cubic ZnO2 (Pa-3) was studied in PET-MAD-S 1.6 (machine-learned potential), where its volume per atom equals 9.7 Å3/atom.

tetragonal Al8Ge (I4/mmm) was studied in PET-MAD-S 1.6 (machine-learned potential), where its elastic stiffness constant C44 equals 29.00 GPa, its Poisson's ratio (Voigt–Reuss–Hill average) equals 0.362, its speed of sound (longitudinal, polycrystalline) equals 5.888 km s⁻¹, its S-wave velocity of the polycrystalline material equals 2.735 km s⁻¹ and its θD from elastic constants equals 362.7 K.